Computed values

crystal	symmetry	case	method	remark	result
BaNi2Al9	P6/mmm	r2SCAN structure	r²SCAN+SOC	-	ρλ along the a axis at constant λ 20.2 ×10⁻¹⁶ Ω m²; product of bulk resistivity and electron mean free path for current along c, with constant mean free path 16.2 ×10⁻¹⁶ Ω m²; ρλ product (constant mean free path, from the direction-averaged conductivity) 18.7 ×10⁻¹⁶ Ω m²
L12 TaIr3	Pm-3m	-	DFT (PBEsol)	not checked against measurements	ρλ at constant λ 12.9 ×10⁻¹⁶ Ω m²
B11 TiCu	-	-	DFT (PBEsol)	not checked against measurements	ρλ along the a axis at constant λ 9.46 ×10⁻¹⁶ Ω m²; product of bulk resistivity and electron mean free path for current along c, with constant mean free path 13.9 ×10⁻¹⁶ Ω m²; direction-averaged ρ₀λ product (constant mean free path approximation) 10.6 ×10⁻¹⁶ Ω m²
BaTl4	C2/m	r2SCAN structure, axes b < c < a	DFT (r2SCAN)	-	ρλ product (constant mean free path, from the direction-averaged conductivity) 27.4 ×10⁻¹⁶ Ω m²
C15 Laves phase BaPd2	Fd-3m, no. 227	r²SCAN geometry	DFT (PBEsol)	-	ρλ at constant λ 50.8 ×10⁻¹⁶ Ω m²
YPt2Si	Pnma, no. 62	r2SCAN-relaxed structure, c < b < a	LAK	-	ρλ along the a axis at constant λ 35.5 ×10⁻¹⁶ Ω m²; ρλ along the b axis at constant λ 19.8 ×10⁻¹⁶ Ω m²; product of bulk resistivity and electron mean free path for current along c, with constant mean free path 20.9 ×10⁻¹⁶ Ω m²; ρλ product (constant mean free path, from the direction-averaged conductivity) 23.7 ×10⁻¹⁶ Ω m²
Ca2Au2Pb	P4/mbm, no. 127	r²SCAN geometry	DFT (r2SCAN)	-	ρλ along the a axis at constant λ 19.5 ×10⁻¹⁶ Ω m²; product of bulk resistivity and electron mean free path for current along c, with constant mean free path 12.1 ×10⁻¹⁶ Ω m²; ρλ product (constant mean free path, from the direction-averaged conductivity) 16.2 ×10⁻¹⁶ Ω m²
YCd3	Cmcm, no. 63	r2SCAN-optimized geometry with lattice parameters c < a < b	LAK	-	ρλ along the a axis at constant λ 20.9 ×10⁻¹⁶ Ω m²; ρλ along the b axis at constant λ 18.2 ×10⁻¹⁶ Ω m²; product of bulk resistivity and electron mean free path for current along c, with constant mean free path 11.8 ×10⁻¹⁶ Ω m²; ρλ product (constant mean free path, from the direction-averaged conductivity) 16.0 ×10⁻¹⁶ Ω m²
Sr2Cu6P5	I4/mmm, no. 139	r²SCAN geometry	LAK	-	ρλ along the a axis at constant λ 30.5 ×10⁻¹⁶ Ω m²; product of bulk resistivity and electron mean free path for current along c, with constant mean free path 42.9 ×10⁻¹⁶ Ω m²; ρλ product (constant mean free path, from the direction-averaged conductivity) 33.7 ×10⁻¹⁶ Ω m²
RuAl6	Cmcm, no. 63	structure optimized with r2SCAN, axes chosen so that c > a > b	r²SCAN+SOC	-	ρλ along the a axis at constant λ 66.3 ×10⁻¹⁶ Ω m²; ρλ along the b axis at constant λ 17.0 ×10⁻¹⁶ Ω m²; product of bulk resistivity and electron mean free path for current along c, with constant mean free path 21.6 ×10⁻¹⁶ Ω m²; ρλ product (constant mean free path, from the direction-averaged conductivity) 25.0 ×10⁻¹⁶ Ω m²
YIrGe	Pnma, no. 62	structure optimized with r2SCAN, axes chosen so that c > a > b	DFT (PBEsol)	-	ρλ along the a axis at constant λ 35.3 ×10⁻¹⁶ Ω m²; ρλ along the b axis at constant λ 21.9 ×10⁻¹⁶ Ω m²; product of bulk resistivity and electron mean free path for current along c, with constant mean free path 29.0 ×10⁻¹⁶ Ω m²; ρλ product (constant mean free path, from the direction-averaged conductivity) 27.6 ×10⁻¹⁶ Ω m²
WC-type MoP	-	-	LAK	not checked against measurements	ρλ along the a axis at constant λ 13.3 ×10⁻¹⁶ Ω m²; product of bulk resistivity and electron mean free path for current along c, with constant mean free path 9.30 ×10⁻¹⁶ Ω m²; direction-averaged ρ₀λ product (constant mean free path approximation) 11.6 ×10⁻¹⁶ Ω m²
LiPtGa2	Fm-3m, no. 225	r²SCAN geometry	DFT (PBEsol)	-	ρλ at constant λ 11.1 ×10⁻¹⁶ Ω m²
W2N	I4_1/amd, no. 141	-	r²SCAN+SOC	not checked against measurements; the phonons aren't converged; the lattice has imaginary phonons at 295 K in one or more functionals	ρλ along the a axis at constant λ 8.40 ×10⁻¹⁶ Ω m²; product of bulk resistivity and electron mean free path for current along c, with constant mean free path 11.3 ×10⁻¹⁶ Ω m²; direction-averaged ρ₀λ product (constant mean free path approximation) 9.18 ×10⁻¹⁶ Ω m²
tetragonal WSi2	I4/mmm, no. 139	r²SCAN geometry	DFT (r2SCAN)	-	ρλ along the a axis at constant λ 55.2 ×10⁻¹⁶ Ω m²; product of bulk resistivity and electron mean free path for current along c, with constant mean free path 45.2 ×10⁻¹⁶ Ω m²; ρλ product (constant mean free path, from the direction-averaged conductivity) 51.4 ×10⁻¹⁶ Ω m²
YCuSi	P6_3/mmc, no. 194	r²SCAN geometry	r²SCAN+SOC	-	ρλ along the a axis at constant λ 24.6 ×10⁻¹⁶ Ω m²; product of bulk resistivity and electron mean free path for current along c, with constant mean free path 33.7 ×10⁻¹⁶ Ω m²; ρλ product (constant mean free path, from the direction-averaged conductivity) 27.0 ×10⁻¹⁶ Ω m²
pašavaite (Pd3Pb2Te2)	-	DFT-r2SCAN optimised structure, a_0 < c_0 < b_0	r²SCAN+SOC	-	ρλ along the a axis at constant λ 30.8 ×10⁻¹⁶ Ω m²; ρλ along the b axis at constant λ 28.2 ×10⁻¹⁶ Ω m²; product of bulk resistivity and electron mean free path for current along c, with constant mean free path 52.9 ×10⁻¹⁶ Ω m²; ρλ product (constant mean free path, from the direction-averaged conductivity) 34.6 ×10⁻¹⁶ Ω m²
PtHg4	Im-3m, no. 229	r²SCAN geometry	DFT (r2SCAN)	-	ρλ at constant λ 33.1 ×10⁻¹⁶ Ω m²
ThCr2Si2-type LaPd2As2	-	r²SCAN geometry	DFT (PBEsol)	-	ρλ along the a axis at constant λ 21.9 ×10⁻¹⁶ Ω m²; product of bulk resistivity and electron mean free path for current along c, with constant mean free path 13.3 ×10⁻¹⁶ Ω m²; ρλ product (constant mean free path, from the direction-averaged conductivity) 18.1 ×10⁻¹⁶ Ω m²
CaNiIn2	Cmcm, no. 63	DFT-r2SCAN optimised structure, a_0 < c_0 < b_0	DFT (PBEsol)	-	ρλ along the a axis at constant λ 14.3 ×10⁻¹⁶ Ω m²; ρλ along the b axis at constant λ 20.4 ×10⁻¹⁶ Ω m²; product of bulk resistivity and electron mean free path for current along c, with constant mean free path 11.2 ×10⁻¹⁶ Ω m²; ρλ product (constant mean free path, from the direction-averaged conductivity) 14.4 ×10⁻¹⁶ Ω m²
B19 MoPt	-	-	RPBE	not checked against measurements	ρλ along the a axis at constant λ 8.22 ×10⁻¹⁶ Ω m²; ρλ along the b axis at constant λ 7.47 ×10⁻¹⁶ Ω m²; product of bulk resistivity and electron mean free path for current along c, with constant mean free path 16.8 ×10⁻¹⁶ Ω m²; direction-averaged ρ₀λ product (constant mean free path approximation) 9.52 ×10⁻¹⁶ Ω m²
B2 LuMg	Pm-3m, no. 221	r²SCAN geometry	r²SCAN+SOC	-	ρλ at constant λ 11.3 ×10⁻¹⁶ Ω m²
4H hexagonal Ag	-	r²SCAN geometry	DFT (r2SCAN)	-	ρλ along the a axis at constant λ 8.49 ×10⁻¹⁶ Ω m²; product of bulk resistivity and electron mean free path for current along c, with constant mean free path 8.83 ×10⁻¹⁶ Ω m²; ρλ product (constant mean free path, from the direction-averaged conductivity) 8.60 ×10⁻¹⁶ Ω m²
CuAu-type NbIr	-	-	DFT (r2SCAN)	not checked against measurements; the phonons aren't converged; the lattice has imaginary phonons at 295 K in one or more functionals	ρλ along the a axis at constant λ 5.72 ×10⁻¹⁶ Ω m²; product of bulk resistivity and electron mean free path for current along c, with constant mean free path 6.24 ×10⁻¹⁶ Ω m²; direction-averaged ρ₀λ product (constant mean free path approximation) 5.89 ×10⁻¹⁶ Ω m²